Computed values

| formula | space group | case | functional | remark | net magnetization [μB/atom] |
|---|---|---|---|---|---|
| IrLa6O12 | No. 148 | +3% (0001) biaxial strain | DFT-HSE06 | - | 0.16 |
| C10H24Cu2N4O8 | No. 2 | pressurized to 1 GPa | rev-vdW-DF2+U | not the ground state | 0.04 |
| Tl2NiNaF6 | No. 139 | - | DFT-r2SCAN | - | 0.10 |
| RuCr3 | No. 223 | in the Cr3Co lattice | DFT-r2SCAN | - | 0.00 |